DFT results

We ran r²SCAN+D4 on Hg$_{2}$Mg$_{2}$Sr (space group I4/mmm, tetragonal) and found that its electronic density of states near the Fermi level (within about 0.2 eV) is 0.521 states/eV per atom.
When CaTiPb2O6 (space group P4mm) (+0.75% biaxial strain in the (001) plane) is calculated with GLLB-SC, the harmonic average of the effective mass of holes over crystal directions is 0.870 mₑ.
We ran DFT (r2SCAN) on NiPt$_{4}$Co$_{2}$Fe (space group P2/m, monoclinic) and found that its total magnetic moment per atom is 1.21 μ_B/atom.
We ran HSEsol on MgO (space group Fm-3m) and found that its calculated minimum direct band gap is 6.378 eV. In the lab, it shows a band gap of 7.8 eV (magnesia).
When C8H8N18O8 (space group P-1) (+2% biaxial strain in the (001) plane) is calculated with N12, the calculated E$_{g}$ is 1.65 eV.
We ran DFT (r2SCAN) on Sr2NiTaO6 (space group Fm-3m) and found that its average volume per atom is 12.1 Å3/atom.
When ordered SrCd$_{0.5}$Zn$_{0.5}$OSe (space group P3m1, trigonal) is calculated with BLYP, the E$_{form}$ is -1.99 eV per atom.
When C28H20N2O4 (space group C2/c) (at 1.5 GPa) is calculated with HSE06+D3(BJ), the lowest q = 0 optical phonon frequency ν$_{opt}$ (minus sign if imaginary) is 38.82 1/cm.
When Ba2Cu2BiAs (space group Pmmn) is calculated with DFT (PBEsol), the calculated E$_{g}$ is 0.00 eV.
We ran HSE12s on CrHf$_{2}$ (space group C2/m, monoclinic) and found that its calculated E$_{g}$ is 0.00 eV.
When LiLa2TaO6 (space group P21/c) (+3.6% shear strain between [100] and [010]) is calculated with TM, the strain energy is 2.855 meV/atom and the shearing stress is 1.937 GPa.
When CrTiTaC3 (space group Imm2) is calculated with PBEsol+DMFT, the largest paramagnetic-state d-shell local moment at long times is 1.469 μ_B and the max. d-shell μ$_{inst}$ is 2.329 μ_B.
When In$_{3}$AuSr (space group I4mm, tetragonal) is calculated with hybrid DFT (HSE06), the electronic density of states near the Fermi level (within about 0.2 eV) is 0.301 states/eV per atom.
When Mo7Ni3 (space group C2/m) is calculated with hybrid DFT (HSE06), the calculated E$_{g}$ is 0.00 eV.
We ran PET-OMat-S (machine-learned potential) on Mo4Ag (space group I4/m) and found that its B$_{0}$ is 200 GPa.
When Ni$_{4}$Pd$_{3}$Fe (space group Immm, orthorhombic) is calculated with DFT (LDA), the total magnetic moment per atom is 0.84 μ_B/atom.